formula	space group	system	theory	result
CsInO2	R-3m	temperature: 300, carriers: electrons, doping: 20	r2SCAN meta-GGA	AMSET-calculated n-type mobility at room temperature along the axis with the second-highest mobility 77 cm²/Vs; ratio of POP to total scattering rate for electrons in the pristine crystal at room temperature 98 %; intrinsic electron–polar-phonon scattering rate at room temperature 73.7 per ps; μ_e (n = 10²⁰ cm⁻³, T = 300 K, AMSET) 87 cm²/Vs; conductivity σ computed with AMSET at room temperature and an electron density of 10²⁰/cm³ 1400 S/cm; AMSET-calculated best-axis power factor (PF) at room temperature, maximized over electron concentration 3.5 μW/(cm K²)
YHTe	P-6m2	temperature: 300, bands: hse06, carriers: electrons, doping: 19	AMSET (r2SCAN's bands fitted to HSE06's, with spin-orbit coupling)	AMSET-calculated n-type mobility at room temperature along the axis with the second-highest mobility 123 cm²/Vs; ratio of POP to total scattering rate for electrons in the pristine crystal at room temperature 92 %; intrinsic electron–polar-phonon scattering rate at room temperature 27.5 per ps; electron conductivity σ_n at room temperature (10¹⁹ electrons/cm³, AMSET) 184 S/cm; Seebeck coefficient calculated with AMSET at room temperature and an electron concentration of 10¹⁹ cm⁻³ -313 μV K⁻¹
chalcopyrite-type zinc silicon phosphide	-	temperature: 300, carriers: electrons, doping: 19	r2SCAN meta-GGA	AMSET-calculated n-type mobility at room temperature along the axis with the second-highest mobility 716 cm²/Vs; electron conductivity σ_n at room temperature (10¹⁹ electrons/cm³, AMSET) 324 S/cm; CBM deformation potential E_def 2.5 eV; electronic relative permittivity ε_el provided to AMSET 9.5
double perovskite Ba2ScTaO6	-	temperature: 300, carriers: electrons, doping: 19	r2SCAN meta-GGA	AMSET-calculated n-type mobility at room temperature along the axis with the second-highest mobility 54 cm²/Vs; ratio of POP to total scattering rate for electrons in the pristine crystal at room temperature 95 %; intrinsic electron–polar-phonon scattering rate at room temperature 43.2 per ps; electron drift mobility μ computed using AMSET at a carrier density of 10¹⁹ cm⁻³ and 300 K 75 cm²/Vs; electron conductivity σ_n at room temperature (10¹⁹ electrons/cm³, AMSET) 120 S/cm; CBM deformation potential E_def 1.0 eV
CaMgSn2O6	R3	temperature: 300, carriers: electrons, doping: 19	r2SCAN meta-GGA	AMSET-calculated n-type mobility at room temperature along the axis with the second-highest mobility 167 cm²/Vs; ratio of POP to total scattering rate for electrons in the pristine crystal at room temperature 90 %; intrinsic electron–polar-phonon scattering rate at room temperature 28.9 per ps; electron drift mobility μ computed using AMSET at a carrier density of 10¹⁹ cm⁻³ and 300 K 110 cm²/Vs; electron conductivity σ_n at room temperature (10¹⁹ electrons/cm³, AMSET) 176 S/cm; AMSET-calculated best-axis power factor (PF) at room temperature, maximized over electron concentration 3.8 μW/(cm K²)